Calculated properties

With PBEsol, we obtain for an indium atom occupying a tin lattice site (In_Sn) in cubic SnRh3 (Pm-3m) (1 in 8) an electronic DOS in a window of about ±0.4 eV centered on the Fermi energy of 1.087 states/eV per atom.
With rev-vdW-DF2, we obtain for tetragonal Pt4BaB4 (I4/m) an electronic DOS in a window of about ±0.2 eV centered on the Fermi energy of 0.207 states/eV per atom.
With r²SCAN, we obtain for a neutral oxygen monovacancy (V_O) (site 7 of 8) in monoclinic TiTa2HfO8 (Cm) (36-atom cell) (remark: doubtful: the average over energy may be far from the value at the Fermi level itself, and can even change the other way) an electronic DOS in a window of about ±0.4 eV centered on the Fermi energy of 0.239 states/eV per atom.
With r2SCAN+SOC, we obtain for the (10-10) surface of ZrCu2Sn (P63/mmc) (11.1 Å film) an electronic DOS in a window of about ±0.2 eV centered on the Fermi energy of 0.349 states/eV per atom.
With PET-MAD-S 1.6+D3(BJ) (machine-learned potential), we obtain for triclinic B2TeSeS2 (P-1) a volume per atom of 25.3 Å³ per atom.
Calculations on Cu substituting for Mg (site 1 of 5) in Mg15Y (P-6m2) (1 in 45) with PBEsol yield a substitution energy of 0.46 eV.
Calculations on a neutral selenium monovacancy (V_Se) (4-fold site) in triclinic Sn2Ge5Se3Te4 (P1) (28-atom cell, from the pure elements) with mBEEF (remark: doubtful: it includes the strain energy of another functional's geometry) yield an E_f of 1.64 eV.
With r2SCAN+rVV10, we obtain for the (001) surface plane of monoclinic Rh5Cr2 (C2/c) (16.9 Å film) (remark: doubtful) an electronic DOS in a window of about ±0.2 eV centered on the Fermi energy of 1.048 states/eV per atom, a degree of spin polarisation around EF of 33.75 % and a maximum local spin moment of 3.421 Bohr magnetons.
With PET-OMAD-S+D3(BJ) (machine-learned potential), we obtain for monoclinic GaZnMgPN4 (Pc) a Voigt–Reuss–Hill shear modulus of 90.44 GPa, a Hill-averaged Young's modulus of 232.5 GPa, a maximum phonon frequency at Γ (simulation cell) of 926.4 1/cm, an energy relative to the composition-weighted average of Mg2GaPN4 and Zn2GaPN4 in their Pmn21 forms of -6.682 meV/atom, a ν (Hill average) of 0.285 and a polycrystalline P-wave velocity of 7.895 km s⁻¹.
Calculations on the (10-10) surface of La2PdAl6 (P-3m1) (21.0 Å film) with r²SCAN yield a mean nearest-neighbor separation of 2.712 Å, a height difference between the highest and lowest nuclei in the film of 19.35 Å and a shortest interatomic distance d_min of 2.523 Å.
Calculations on a freestanding sheet of hexagonal NbS2 (P-6m2) (2 layers) with vdW-DF-C09 yield a cleavage energy Ecl of 0.55 J/m^2.
With r2SCAN+D3(BJ), we obtain for a boron atom occupying a carbon lattice site (B_C) (next to 6 W) in hexagonal W2NbC3 (P-6m2) (1 in 12) an electronic DOS in a window of about ±0.4 eV centered on the Fermi energy of 0.431 states/eV per atom.
Calculations on the (111) surface plane of cubic Al2Ti6C (Fm-3m) (4.7 Å film) with PBEsol+SOC yield a WF of 4.26 eV.
Calculations on a neutral strontium monovacancy (V_Sr) in orthorhombic TcSrO3 (Imma) (30-atom cell, from the pure elements) with SCAN (remark: doubtful: it includes the strain energy of another functional's geometry) yield an E_f of 4.59 eV.
With DD-r2SCANH, we obtain for Ba3SiO5 (P-43m) a median of the energy distribution of optical transitions of 12.78 eV.
With r²SCAN, we obtain for a tin atom occupying a gallium lattice site (Sn_Ga) (site 6 of 7) in monoclinic Ga7InPSb7 (Cm) (1 in 14) an a-axis lattice constant of 28.32 Å, a unit-cell parameter b of 4.371 Å, a lattice parameter c of 7.546 Å, a mean dopant-site bond length (CN = 4) of 2.821 Å and a per-atom volume change ΔV/V0 of 2.458 %.